Simulation summary

LDA run on D019 Ni₃In, substitutional silver impurity at the nickel site, 16.7% Ag doping finished: largest local magnetic moment (spin contribution) = 0.000 μB
PET-OMAD-S (machine-learned potential) run on La₂CuAl₃ [P6₃/mmc], neutral missing aluminum atom, 36-atom supercell, referenced to the pure elements finished: E_f = 1.27 eV
r²SCAN run on Ac₂ZnMnO₆ [C2/m], neutral fluorine in an interstitial position, 30-site supercell finished: largest displacement of a host atom = 0.803 Å
HSE run on SrReO3 [C2/m], Sb substituting for Re, 1 in 6 (remark: doubtful) finished: ΔE_sub = 2.00 eV
HSE run on Eu₂Zn₄Si₃Ge [Amm2] finished: theoretical energy band gap = 0.00 eV
r2SCAN+rVV10 run on Zr2AgIn [P4/mmm], (110) surface, 8.8 Å film finished: E_vac − E_F = 3.95 eV
r2SCAN+rVV10 run on Fr₂Tl₃I₅ [C2/m], neutral missing thallium atom (5-fold site), 30-atom supercell, referenced to the pure elements finished: E_f = 1.94 eV
r²SCAN run on Cs3BAs2 [C2/c] finished: theoretical minimum direct energy gap = 2.034 eV
HISS+SOC run on Cs₃Al₂GaBi₃H₃ [R3] finished: effective mass of electrons = 0.06 m_0
rev-vdW-DF2 run on CoNiCu [P4/nmm] finished: mean density of states in a window of roughly ±0.2 eV centred on E_F = 0.898 states/eV per atom, spin polarization ratio near the Fermi energy = -61.75 %, largest local magnetic moment (spin contribution) = 1.578 μB
r²SCAN run on Pd₄AuSn(100) [C2/m], 12.5 Å thick film finished: ⟨d_NN⟩ = 2.741 Å, z_max − z_min of the slab's atomic positions = 10.98 Å, shortest interatomic contact = 2.702 Å
GGA-PBEsol run on Fe₂Nb₂O₇(010) [C2/m], 4.0 Å thick film finished: net spin moment = 0.73 μB/atom
LDA run on Na2SnF6 [P-31m], Pb substituting for Na, 1 in 6 (remark: doubtful: it includes the strain energy of another functional's geometry) finished: ΔE_sub = 3.63 eV
HSE run on PtZn₂Al [P6₃/mmc], substitutional germanium impurity at the aluminum site, site fraction 1/8 finished: mean density of states in a window of roughly ±0.4 eV centred on E_F = 0.172 states/eV per atom
r2SCAN+D3(BJ) run on LaBiAl₂O₆ [Imm2], substitutional phosphorus impurity at the oxygen site (site 2 of 3), 4.17% P doping finished: theoretical maximum gap around the Fermi energy = 1.458 eV
rMS-RPBEl run on Ba₂SrCa [P4/mmm] finished: mean density of states in a window of roughly ±0.4 eV centred on E_F = 1.546 states/eV per atom